Calculated properties

Q: What does DFT-r2SCAN give for Rh at the Σ13 (431)[1̄11] symmetric tilt grain boundary in bcc Mo (1 solute atom per 1.01 nm²) (remark: this method missed its lab check)?
A: The E_seg at the most favorable segregation site, relative to a substitutional site in bulk Mo (negative if bound) is -1.03 eV.